Simulation summary

## EuCdSn(10-10) slab [P63mc], d_slab = 4.2 Å
r2SCAN results
remark: doubtful: it includes the strain energy of another functional's geometry
surface energy: 0.9 J/m2

## TaMo8 [I4/mmm], W substituting for Mo (next to 6 Mo and 2 Ta), site fraction 1/24
SevenNet-0 (machine-learned potential) results
substitution energy: -0.1 eV

## Na2ZnPH(100) slab [P21/m], d_slab = 12.0 Å
LDA results
ionization energy: 2.5 eV

## YNi3AlB [P6/mmm], neutral vacancy on the Y sublattice (next to 6 Al, 12 Ni and 2 Y), vs. pure elements, 36 atoms/cell
MACE-MPA-0 (machine-learned potential) results
defect formation energy: 1.4 eV

## Mg4Rh5Zn [P4/mmm]
PET-OMAD-S (machine-learned potential) results
lowest optical phonon at the zone centre (negative if imaginary): 67.72 cm⁻¹

## MnFe2Pt2Ni [P4/mmm], (110) surface, 3.8 Å film
PBEsol results
remark: not the ground state
work function: 5.0 eV

## WMoSSe3 [R3m]
r²SCAN+D3(BJ) results
calculated widest gap near the Fermi level: 0.738 eV
calculated gap between filled and empty levels: 0.738 eV

## Ti3Mo13 [Amm2]
LDA results
density of states within about 0.4 eV of the Fermi level: 0.635 states/eV per atom

## InAl4AsSb4(11-20) slab [R3m], d_slab = 8.7 Å
HSE06 results
mean distance to the nearest neighbour: 2.609 Å
distance between the film's outermost nuclei: 7.662 Å
shortest distance between two atoms: 2.419 Å

## Mg4Ag3(100) slab [I4/mmm], d_slab = 6.6 Å
HSE06 results
density of states within about 0.2 eV of the Fermi level: 0.231 states/eV per atom

## Nb3W(0001) slab [R-3m], d_slab = 4.6 Å
PBEsol results
surface energy: 2.9 J/m2

## Ta2WCo12 [I4/m]
r2SCAN results
net moment: 1.1 μB/atom

## Ti2NbC2N [I4mm], (110) surface, 13.0 Å film
vdW-DF3-opt2 results
remark: doubtful: it includes the strain energy of another functional's geometry
surface energy: 1.8 J/m2

## Ni5CuGe2 [Pbam], neutral Cu vacancy, 32-atom cell, from the pure elements
r2SCAN results
defect formation energy: 0.8 eV

## Ba3Zn2NiO6 [C2]
PBEsol+DMFT results
calculated band gap: 3.6 eV

## Bi2SSeTe [P21/m]
rev-vdW-DF2 results
energy of formation: -0.4 eV/atom

## bcc Fe [Im-3m], Ag substituting for Fe, 1 in 32
r2SCAN results
remark: doubtful
net spin moment of the cell: 82.33 μB

## Fe4PtNi, (110) film, about 8 Å thick (on the ordered crystal's own axes), with Cu for the outermost Fe
HSEsol results
calculated band gap: 0.0 eV

## PbTi3O7 [P21/m]
r2SCAN results
lattice constant a: 6.609 Å
lattice constant b: 3.805 Å
lattice constant c: 10.76 Å

## BaCuSn [P63/mmc]
WC results
density of states within about 0.4 eV of the Fermi level: 0.718 states/eV per atom

## Y2ScAlO6 [P21/c], (010) surface, 5.5 Å film
WC results
ionization energy: 5.6 eV

## Zn2Sn2As2PSb [P1]
PBEsol results
energy of mixing from Zn2Sn2As3Sb and Zn2Sn2P3Sb in the C2 structure: -3.891 meV/atom

## Ti2Ru [Cmcm]
HSE06 results
density of states within about 0.4 eV of the Fermi level: 0.538 states/eV per atom

## Mg2Zn3S4Se(010) slab [Cm], d_slab = 3.9 Å
HSE06 results
surface energy: 0.4 J/m2